First-principles data

Task: estimate the ωB97M-V/C-PCM//B3LYP-D4 result for the aqueous cleavage of the Si-H bond of Si(SiH3)(PH2)(OH)-H (a cluster model of silicon with phosphorus) by HF (3 further explicit waters, etchant at 1 mol/L, associative path) (remark: this method missed its lab check).
Answer: free energy of the pre-reaction complex with respect to the isolated reactants at 25 °C 24.3 kJ mol⁻¹, Gibbs free energy of the intermediate (adduct) relative to the separated reactants at 25 °C 61.6 kJ mol⁻¹, Gibbs free energy of TS2 (Si–H bond cleavage with H transfer) relative to the separated reactants at 25 °C 69.6 kJ mol⁻¹ and ΔG of the product complex vs. separated reactants (25 °C) -80.7 kJ mol⁻¹

Task: estimate the r²SCAN+rVV10 result for the etch step (*Ge)2(*SiCl)GeCl + HCl(g) → (*Ge)(*SiCl)GeCl2 + *GeH (HCl breaking the Ge-Ge back bond) on Si0.5Ge0.5(100)-(2×1), with one Cl on each dimer atom (at the Ge that starts bonded to Cl at 2.16, Ge at 2.44, Ge at 2.45 and Si at 2.47 Å, whose 2.45 Å bond breaks, 1.22 nm² cell) (remark: one random arrangement of the alloy).
Answer: r(Ge–Cl) (newly formed bond, product) 2.16 Å and r(Ge–H) (newly formed bond, product) 1.53 Å